Calculated properties

r²SCAN-D4/SMD//B3LYP-D4 with no outer waters run on aqueous conversion of [Cr(HO2)3(H2O)3] (octahedral, quartet, ligand bound by 3 O, protonated at O ×3) to [Cr(HO2)3(H2O)2] (octahedral, quartet, ligand bound by 3 O and 1 OH, protonated at O ×2 and coordinated O), balanced by liquid water; ligand, in any protonation state: peroxide (remark: not checked against measurements) finished: ΔG⦵ at 25 °C = 17.9 kJ/mol
r²SCAN+rVV10 run on hydroxylated α-cristobalite SiO₂(101) with 4.9 single silanols per nm², reaction O-H* + Ir(MeCp)(chd) → O-Ir(chd)* + MeCpH (first ligand exchange; chd = 1,3-cyclohexadiene), 1.63 nm² supercell finished: bond distance of the new Ir-O bond in the product state = 1.93 Å
CCSD(T)//ωB97X-D3(BJ) run on the gas-phase dissociative electron attachment e⁻ + SiH2(SiMe3) → SiH2 + SiMe3⁻ (remark: not checked against measurements) finished: thermochemical threshold E_th(0 K) = 1.62 eV
LAK on r²SCAN geometries run on a-InGaZnO (In:Ga:Zn = 3:1:2), O atom (bonded to 2 In and 1 Zn at 2.05 to 2.20 Å), quenched structure 2, no defects (remark: such values missed their lab check; a learned potential made the glass) finished: ¹⁷O quadrupole coupling C_Q (eQV_zz/h) = 3.03 MHz
ωB97M-V//r²SCAN+rVV10 run on unpassivated monoclinic HfO₂(1̄11) surface, reaction ZrCl4 → ZrCl3* + Cl* (dissociative adsorption), 1.31 nm² supercell (remark: not checked against measurements) finished: adsorption energy before reaction (negative if bound) = -3.68 eV, reaction energy relative to the separated reactants = -3.41 eV
RPBE//rev-vdW-DF2 run on RuH₂(PF₃)₃/RuAl(100) (Al-terminated) (remark: the same calculation in rev-vdW-DF2 missed its lab check) finished: E_form using solid Ru and HF, PH₃ and H₂ gases as references = -5.12 eV
r²SCAN run on interstitial H in amorphous InGaZnO4 (cooled at 270 K/ps), mean over sites (remark: a learned potential made the glass; not checked against measurements; the RPA puts such levels lower in energy) finished: (+1/-1) transition level below the conduction band minimum (only hydride configurations counted for charge -1) = -0.95 eV
ωB97M-V//r²SCAN+rVV10 run on amorphous Si₃N₄ with 4.3 NH₂ and 4.3 NH per 100 Å² of surface, reaction N-H* + Hf(NMe2)4 → N-Hf(NMe2)3* + HNMe2 (Hf(NMe2)4 = tetrakis(dimethylamido)hafnium) at a full inhibitor layer of dichlorodimethylsilane (bound by SiMe2Cl2 + H* → SiC2H6Cl* + HCl; 2.6 per nm²), less one molecule per cell,, surface cell area 1.16 nm² (remark: not checked against measurements; its edge-sharing tetrahedra may be unusually reactive; one patch of a glass that a learned potential made; the slab has a lower form) finished: transition-state energy referenced to the reactants at infinite separation = -0.07 eV, surface reaction barrier starting from the adsorbed state = 0.95 eV, ΔE_TS = E_TS(with inhibitor) − E_TS(without inhibitor), best site on each surface = 0.92 eV, reaction energy to the adsorbed products, relative to the separated reactants = -1.30 eV, overall reaction energy, separated reactants to separated products = -0.83 eV
GGA-PBEsol run on NiSi₂ (Fm3̄m, #225), random vacancies on the Si sublattice, 5.8 defects per 100 lattice sites, i.e. 9% of the Si sublattice finished: typical nearest-neighbour Ni–Ni separation = 3.72 Å, typical interatomic distance from nickel to the closest silicon atom = 2.28 Å, typical nearest-neighbour Si–Si separation = 2.65 Å
rev-vdW-DF2 run on the reaction Ru(EtCp)2* → Ru(EtCp)* + (EtCp)* on Ru(0001) precovered with 0.6 (EtCp) per nm², 1.59 nm² cell (remark: this method missed its lab check on clean surfaces' barriers; any barrier to entering the layer is left out; DFT didn't follow the whole path) finished: transition-state energy referenced to the vapour-phase reactant = 0.09 eV
r²SCAN+rVV10 run on hydroxylated monoclinic ZrO2(-111), with 4.5 bridging OH per nm², carrying the product of Mo(CO)6 → Mo(CO)5* + CO, H2 adsorbed, surface cell area 1.33 nm² (remark: not checked against measurements) finished: adsorption energy for molecular (undissociated) adsorption, negative if favorable = -0.21 eV
binary-encounter-Bethe (BEB) theory on Hartree-Fock orbitals with an ωB97M-V threshold run on gaseous TaCl4(OMe), name: tetrachloro(methoxo)tantalum (remark: not checked against measurements; Hartree-Fock's electronic state may differ from DFT's) finished: total electron-impact ionization cross section Q_ion(100 eV) = 18.9 Å², total electron-impact ionization cross section Q_ion(200 eV) = 15.1 Å², total electron-impact ionization cross section Q_ion(500 eV) = 8.85 Å², total electron-impact ionization cross section Q_ion(1000 eV) = 5.37 Å²